monoclinic BaLaMnTe4 (P21/m) was studied in r2SCAN+rVV10, where its largest on-site spin moment (sphere-integrated) equals 4.15 Bohr magnetons.

Within r2SCAN meta-GGA, tetragonal CaPd2In2 (P4/nmm) is found to have a first-neighbor distance r(Pd–In) of 2.59 Å and a first-neighbor distance r(Ca–Pd) of 3.36 Å.

Within r2SCAN meta-GGA, orthorhombic BaAu2Al (Pnma) is found to have a barium electric field gradient (Vzz) of -5.23 ×10²¹ V/m², a ηQ(Ba) of 0.11, a size of the Ba NMR quadrupolar coupling CQ of 29.8 MHz, a highest nuclear quadrupole resonance frequency of barium of 15.0 MHz, an aluminum electric field gradient (Vzz) of 1.19 ×10²¹ V/m² and a ηQ(Al) of 0.71.

orthorhombic YMg2Pd (Cmcm) was studied in r2SCAN meta-GGA, where its width of the energy range where the principal components of Re ε differ in sign equals 0.00 eV and its average interband ε₂ between 800 and 2500 nm equals 44.

Within r2SCAN+rVV10, monoclinic La6InTe5 (C2/m) is found to have a mean Bader basin volume V_Bader of La of 25.1 Å3, a mean Bader basin volume V_Bader of In of 43.7 Å3 and a mean Bader basin volume V_Bader of Te of 43.1 Å3.

Within r2SCAN meta-GGA, tetragonal La2Pd4AuGe3 (P-4m2) is found to have a volumetric mass density of 9.33 g/cm³.

Within r2SCAN meta-GGA, tetragonal MnSn4 (I4/mmm) is found to have a N(EF) including spin-orbit coupling of 0.41 per eV per atom.

Within r2SCAN meta-GGA, monoclinic Rh4Si3As (Pm) is found to have an Im ε_inter at ħω = 3 eV of 17 and an Im ε_inter at ħω = 5 eV of 11.

Within r2SCAN meta-GGA, CaCo2Ge2 (I4/mmm) is found to have a Bader partial charge averaged over Ca sites of 1.40 e, a Bader partial charge averaged over Co sites of -0.23 e and a Bader partial charge averaged over Ge sites of -0.47 e.

rhombohedral KPb2InBr6 (R3) was studied in r2SCAN+rVV10, where its formation energy from the elements equals -1.14 eV/atom.

monoclinic HoI2Br (C2/m) was studied in r2SCAN+rVV10, where its hole density-of-states effective mass equals 1.2 mₑ, its effective valence band density of states (300 K) equals 3.2e+19 cm⁻³ and its E(VB) − E(VB−1) equals 0.36 eV.

Within r2SCAN+U, Cs2KPuBr6 (Fm-3m) is found to have a first-neighbor distance r(Pu–Br) of 2.86 Å, a first-neighbor distance r(K–Br) of 3.11 Å and a first-neighbor distance r(Cs–Br) of 4.22 Å.